Computed values

formula; symmetry; system; functional; average nearest-neighbour interatomic distance [Å]; average distance from the Ca site to its 12 nearest neighbors [Å]
ordered CaZr0.5Ti0.5O3; P4/mmm; on the lattice of Pb2ZrTiO6; PBEsol; 2.149; 2.851